Simulation summary

When NbSb5O6 [I4/mmm] is calculated with DFT-PBEsol (remark: doubtful: the cell and its end members may not have kept one structure), the ΔH_mix relative to NbO (Pm-3m) and SbO (Pm-3m) is 39.11 meV/atom.